First-principles data

(110)-oriented ordered ScSe0.25S0.75 surface [Cmmm], half a layer of SeS termination above 2 Sc
functional: r2SCAN
Δz of surface S (positive away from the slab center): -0.11 angstrom
Δz of surface Se (positive away from the slab center): 0.05 angstrom

(001)-oriented AlCd2AgSe4 surface [I-42m], half a layer of Cd termination above 2 Se, from the bulk band edges
functional: r2SCAN+rVV10
ionization potential (IP): 5.7 eV